Simulation summary

1. SiO₂(101) (α-cristobalite, 4.9 single silanols/nm²), reaction O-H* + BMe3 → O-BMe2* + CH4 (first ligand exchange), simulation cell of area 1.63 nm²: HSE06-D3(BJ)//r²SCAN+rVV10 (remark: not checked against measurements) energy change on reactant adsorption (adsorbed minus separated) -0.40 eV, reaction energy with reactants and products at infinite separation -1.54 eV, E(adsorbed products before desorption) − E(separated reactants) -1.68 eV, ΔE_des (gaseous product) 0.14 eV
2. gaseous CH2tBu, name: neopentyl radical: B2GP-PLYP-D3(BJ)//ωB97X-D3(BJ) (remark: not checked against measurements) vertical IP 8.14 eV, ionization energy (adiabatic, cation rearranged) 6.46 eV, VDE (anion) 0.46 eV
3. zinc-blende GaP, P vacancy defect, charge +2, spin 1/2, about C3v symmetry, nucleus: Ga with 4 P at 2.35 to 2.39 Å, 3.66 Å from the atom with the most spin, mean of 3 alike: DFT-HSE06 (remark: this charge is never the stable one; the isotropic part lacks core polarization) gallium-69 contact hyperfine constant 13.9 MHz, anisotropic part (A∥ − a_iso)/2 of the ⁶⁹Ga hyperfine interaction 1.45 MHz
4. β-Si3N4 (P63/m), C on Si's site, charge -2, C relaxed off the site, no free-carrier scattering, 1e20 defects/cm³, averaged over directions: r²SCAN + T-matrix and Boltzmann transport (remark: this method missed its lab check on dopants that give free carriers; this method makes the pure crystal's conductivity far too high) lattice thermal conductivity at room temperature with defect scattering from the mass difference only 184 W/m·K
5. bare, unpassivated (110) NiAl, C atom (in a molecule with no bond to the surface; bonded to 3 C and Ru; one of 2 alike) of intact adsorbed Ru(EtCp)2, adsorbate coverage of 1.08 per nm²: PBEsol ΔSCF on r²SCAN+rVV10 geometries (remark: not checked against measurements; the hole is probably overscreened in this small cell) core-level C 1s binding-energy shift (relative to C bonded to 3 C and Ru in gaseous Ru(EtCp)2, after adding the adsorbate-free surface's work function) -0.51 eV
6. interstitial fluorine in amorphous indium gallium zinc oxide (In:Ga:Zn = 5:1:3), fluoride site in the -1 state, F–cation distances 2.12 Å (In) and 2.12 Å (Zn), E_F at the CB edge, ref. ½F₂: DFT-HSE06 (remark: a learned potential made the glass; not checked against measurements; one site in one model) E_form, charge state -1 -3.43 eV
7. the 180° domain wall on (11-20) in wurtzite Al0.750Mg0.125Ti0.125N, the armchair inversion boundary, one random arrangement of 240 sites: PBEsol on r²SCAN+rVV10 geometries (remark: not checked against measurements) domain wall energy density 247 mJ/m², average barrier to domain-wall displacement by one step with the wall constrained to stay planar 197 mJ/m²
8. gaseous ZrF⁺, triplet, cation of: zirconium monofluoride: ωB97X-D3(BJ) q_Hirshfeld(Zr) 1.17 e, q_Hirshfeld(F) -0.17 e, Hirshfeld spin population on the Zr atom 1.99, Hirshfeld spin population on the F atom 0.01